DFT results

Q: What does MACE-MPA-0+D3(BJ) (machine-learned potential) give for GaIn2LuO6 (R3)?
A: The frequency of the lowest Γ-point optical mode (negative values denote imaginary frequencies) is 124.2 cm^-1.

Task: estimate the PET-MAD-S 1.6 (machine-learned potential) result for Nb3WSi4 (Pm) (remark: doubtful: it relaxed to a cell whose proportions differ from the given one's by over 8%).
Answer: frequency of the lowest Γ-point optical mode (negative values denote imaginary frequencies) 126.2 cm^-1

Task: estimate the MACE-MPA-0 (machine-learned potential) result for NbTaLi2O6 (P4/m).
Answer: frequency of the lowest Γ-point optical mode (negative values denote imaginary frequencies) -229.2 cm^-1

Task: estimate the rev-vdW-DF2 result for SiGe (P3m1) (at 4 GPa).
Answer: frequency of the lowest Γ-point optical mode (negative values denote imaginary frequencies) 51.61 cm^-1

Q: What does PET-MAD-S 1.6+D3(BJ) (machine-learned potential) give for Al2GaBN4 (Cm)?
A: The frequency of the lowest Γ-point optical mode (negative values denote imaginary frequencies) is 122.6 cm^-1.

Q: What does DFT (PBE) give for MnCdSe2 (P3m1) (remark: not the ground state)?
A: The frequency of the lowest Γ-point optical mode (negative values denote imaginary frequencies) is 42.80 cm^-1.

Q: What does MACE-MPA-0 (machine-learned potential) give for Sn5Si3 (P3m1)?
A: The frequency of the lowest Γ-point optical mode (negative values denote imaginary frequencies) is 17.11 cm^-1.

Task: estimate the PET-OMAD-S (machine-learned potential) result for Zr2MgN3Cl (P4/mmm).
Answer: frequency of the lowest Γ-point optical mode (negative values denote imaginary frequencies) 85.91 cm^-1